DFT (r2SCAN) gives oxygen at the symmetric [1-10] tilt boundary Σ3 (112) of fcc rhodium (interstitial, 1.41 solute atoms per nm²) a smallest distance between an oxygen atom and any rhodium atom of 2.03 Å, a Bader partial charge on the O solute of -0.91 e and an expansion normal to the boundary relative to the clean boundary of 0.10 Å.